Simulation summary

We ran r2SCAN on interstitial Co in Ti2CN [I41/amd] (an ordered alloy) (remark: not checked against measurements) and found that its heat of solution of Co from bulk cobalt is 5.56 eV.

We ran r2SCAN ΔSCF on r2SCAN+rVV10 geometries on a Si atom (bonded to O and 3 C) of intact adsorbed SiMe3(OH) on bare (110) face of RuAl (at a coverage of 1.00/nm²) (remark: not checked against measurements) and found that its initial-state part of the Si 2p3/2 shift (relative to Si bonded to O and 3 C in gaseous SiMe3(OH), after adding the adsorbate-free surface's work function) is 1.48 eV.

When the SnS-type SnSe monolayer (biaxial strain: -2%, starting geometry for relaxation: polar) is calculated with r2SCAN+rVV10 (remark: not checked against measurements), the armchair-direction cell parameter is 4.392 Å, the zigzag-direction cell parameter is 4.092 Å, the thickness from atomic positions (z_max − z_min) is 3.03 Å, the in-plane polar displacement of the cations along the armchair (AC) direction is 0.301 Å, the in-plane polarization P_2D is 279 pC/m and the Z_eff per metal atom over its polar displacement is 5.2 e.

We ran r2SCAN on the 13 O atoms (those within 4 Å of the defect) at an O vacancy (charge +2; the missing O was bonded to 1 In and 2 Ga; nearest metals Ga at 1.7 Å, Ga at 1.8 Å, In at 2.1 Å, Ga at 3.0 Å and Ga at 3.2 Å) in a-InGaO (In:Ga = 1:1) (remark: not checked against measurements; a learned potential made the glass; without the cell's charged background, about 0.2 eV higher per unit of positive charge) and found that its site-averaged initial-state O 1s CLBE shift relative to the same sites without the defect is -0.09 eV.